Task: estimate the r2SCAN result for a sheet of Sn2HfS6 (space group C2/m) (1L).
Answer: CBM effective mass 0.62 mₑ

Task: estimate the PBE result for SnHf3O8 (space group Immm).
Answer: CBM effective mass 0.49 mₑ

Q: What does PBE give for VNbTa2O10 (space group Pm) (remark: doubtful)?
A: The CBM effective mass is 1.83 mₑ.

Q: What does PBEsol give for YNaSeS (space group Cm) (remark: doubtful)?
A: The CBM effective mass is 0.51 mₑ.

Q: What does PBE give for Ag2LiNa2F5 (space group Imm2)?
A: The CBM effective mass is 0.52 mₑ.

Task: estimate the PBEsol result for a sheet of rhombohedral tungsten(IV) sulfide (1L).
Answer: CBM effective mass 0.31 mₑ

Q: What does r2SCAN give for Al2GaInO6 (space group R3)?
A: The CBM effective mass is 0.32 mₑ.

Q: What does PBEsol give for InAl3Sb2As2 (space group Cmm2)?
A: The CBM effective mass is 0.06 mₑ.

Q: What does PBE+D3(BJ) give for a sheet of Zr2HfSe6 (space group R-3) (4L) (remark: doubtful: the gap is so narrow that the bands may be inverted)?
A: The CBM effective mass is 0.34 mₑ.

Task: estimate the LDA result for ZrSSe (space group C2/m).
Answer: CBM effective mass 0.57 mₑ

Q: What does PBE+D3(BJ) give for a sheet of SnSSe (space group P3m1) (2L)?
A: The CBM effective mass is 0.34 mₑ.

Task: estimate the optB88-vdW result for a sheet of MoW3S6Se2 (space group Cm) (1L).
Answer: CBM effective mass 0.48 mₑ

Q: What does r2SCAN give for Mg5ZnCdSe7 (space group Imm2)?
A: The CBM effective mass is 0.38 mₑ.

Task: estimate the GLLB-SC result for TiZrHfS6 (space group R3).
Answer: CBM effective mass 0.74 mₑ

Q: What does AM05 give for Li3LaCSe (space group P3m1)?
A: The CBM effective mass is 0.72 mₑ.

Task: estimate the r2SCAN result for Pb2Cs2Br3Cl3 (space group Fmmm).
Answer: CBM effective mass 0.23 mₑ

Task: estimate the PBE result for Sn2Pb4SeSTe4 (space group Cm).
Answer: CBM effective mass 0.15 mₑ

Task: estimate the PBE+D3(BJ) result for Ga9In2AlSe3S9 (space group P31m).
Answer: CBM effective mass 0.18 mₑ

Q: What does PBE give for Al4ZnCdO8 (space group C2/m)?
A: The CBM effective mass is 0.30 mₑ.

Q: What does r2SCAN give for LaLuO3 (lanthanum lutetium oxide) (space group P21/m)?
A: The CBM effective mass is 1.31 mₑ.

Task: estimate the PBE+D3(BJ) result for BaSrF2Cl2 (space group Imma).
Answer: CBM effective mass 0.59 mₑ

Q: What does LDA+U give for VTaAlScO8 (space group I-4)?
A: The CBM effective mass is 1.05 mₑ.

Q: What does PBE+D3 give for a sheet of AgAlCl4 (silver tetrachloroaluminate) (space group C2/m) (1L)?
A: The CBM effective mass is 0.45 mₑ.

Q: What does LDA give for Mg3CdS4 (space group Pm-3m) (remark: doubtful: the gap is so narrow that the bands may be inverted)?
A: The CBM effective mass is 0.19 mₑ.

Q: What does r2SCAN give for Y2Sc3N5 (space group C2/m) (remark: doubtful)?
A: The CBM effective mass is 0.22 mₑ.

Q: What does PBEsol+U give for ZnCaRbCsBr6 (space group F-43m)?
A: The CBM effective mass is 0.30 mₑ.

Task: estimate the LDA result for Li3N (trilithium nitride) (space group P6/mmm).
Answer: CBM effective mass 0.36 mₑ

Q: What does PBEsol give for trigonal lithium metaniobate (remark: doubtful)?
A: The CBM effective mass is 1.34 mₑ.

Task: estimate the PBEsol result for AlGa2PAs2 (space group Imm2).
Answer: CBM effective mass 0.07 mₑ

Task: estimate the LDA result for AlInI6O18 (space group P3) (remark: doubtful).
Answer: CBM effective mass 0.88 mₑ

Q: What does PBE+D3 give for InAgRbCsCl6 (space group F-43m)?
A: The CBM effective mass is 0.27 mₑ.

Q: What does SCAN give for SnTiHf2Pb4O12 (space group Imm2)?
A: The CBM effective mass is 0.33 mₑ.